Task: estimate the RPBE result for monoclinic TaNi3.
Answer: formation energy from the elements -0.35 eV/atom